{"formula": "ZrTa₂Ga₄ intermetallic", "sg": "I4/mmm, tetragonal", "xc": "LDA", "remark": "doubtful: it includes the strain energy of another functional's geometry", "formation energy [eV/atom]": -0.4}
{"formula": "Pd₂CuGa intermetallic", "sg": "P4/mmm, tetragonal", "xc": "r2SCAN", "volume [Å³/atom]": 14}
{"formula": "zirconium titanium silicide (ZrTi₃Si₄)", "sg": "Cm, monoclinic", "xc": "vdW-DF-cx", "density of states within about 0.2 eV of the Fermi level [states/eV per atom]": 0.382}
{"formula": "Mg₂CoZn₂Cu intermetallic", "sg": "C2/m, monoclinic", "xc": "HISS", "bulk modulus [GPa]": 95}